* Mg2PBr (R3m): GW (G0W0 from PBE) calculated band gap 1.48 eV
* MoW2O9 (Cmmm), +2% biaxial strain in the (010) plane: HSE06@PBE calculated band gap 1.80 eV
* ZrTaCoSi2 (I-4m2): WC calculated band gap 0.00 eV
* PbInS (R-3m), at 1 GPa: r2SCAN calculated band gap 0.00 eV
* ordered CsPbCl1.5I1.5 (Pmm2), at 1 GPa: PBE calculated band gap 1.76 eV
* zinc-blende GaSb (F-43m), -0.8% uniaxial strain along [001]: HSE06@PBE calculated band gap 0.94 eV; vs expt.: unstrained GaSb (sphalerite, F-43m): band gap = 0.7 eV
* TaScO4 (P-4m2): r2SCAN calculated band gap 3.07 eV
* FeO (Fm-3m), +1.12% shear strain between [110] and [001]: PBE calculated band gap 0.00 eV
* Ta2NbN3 (Pmm2): PBE calculated band gap 0.00 eV
* CdO, sheet: PBEsol calculated band gap 0.00 eV
* Fe3Mn4Pt (I4/mmm): PBE calculated band gap 0.00 eV
* Hf4SSe7 (P3m1), +2% biaxial strain in the (0001) plane, other dimensions held: HSE06@PBE calculated band gap 1.46 eV
* InAl2PAs2 (Imm2), +2.4% biaxial strain in the (010) plane: PBE calculated band gap 0.95 eV
* Bi2Ag3K3 (P-6m2): LAK calculated band gap 0.00 eV
* wurtzite BP: HSE06@PBE calculated band gap 1.67 eV; vs expt.: BP (F-43m): band gap = 2.1 eV (indirect)
* ordered Sn0.2Si0.8C (P3m1), at 1.5 GPa: PBE calculated band gap 0.61 eV